Computed values

According to DFT (r2SCAN), osmium substituting for carbon (Os_{C}) in TiC (titanium(IV) carbide) [Fm3̄m] (chemical potentials bounded by the elemental phases or spontaneous vacancy formation, competing compounds not considered) (remark: not checked against measurements) has a heat of solution of bulk osmium at the Ti-rich limit of 6.32 eV and a heat of solution of bulk osmium at the C-rich limit of 7.12 eV.

At the hybrid DFT (HSE06) level, oxygen vacancy (V_O) in amorphous indium germanium oxide with In:Ge = 5:1 (averaged over 9 sites with 4 In neighbours around the O site, EF at the CBM, relative to ½O₂) (remark: a learned potential made the glass; not checked against measurements; some of its traps are shallow in r2SCAN, and may ionise in a larger cell; at some sites another trap is over 1 eV lower) shows an E^f (q = 0) of 3.27 eV.